First-principles data

* cubic NNbTi3 [Pm-3m, no. 221]: PBEsol atomic volume 14.1 Å^3/atom
* monoclinic Ag3NbS2SeTe [Cm, no. 8], (001)-plane biaxial strain: +2%, cell clamped out of plane: PBEsol calculated bandgap 1.23 eV